Computed values

When a P atom (bonded to 3 O and C) of intact adsorbed BuPO3H2 on clean Mo(110) (areal coverage of 0.65 per square nanometer) is calculated with r2SCAN on r2SCAN+rVV10 geometries, the P Bader charge (ground state) is 3.47 e, the Q_Bader of P (final state, incl. core-hole charge) is 2.71 e and the core-hole-induced increase in the adsorbate's Bader electron count (overestimates CT) is 0.52.

We ran DFT (r2SCAN) on the V_{P}–H_{i} center in GaP (charge 0, atom: P with 4 Ga at 2.37 to 2.41 Å, 3.7 Å from the defect) (remark: the vacancy's electrons may be shared out unevenly) and found that its net Bader charge on P in the ground state is -0.80 e and its Δq_Bader(P) relative to the pristine bulk is 0.00 e.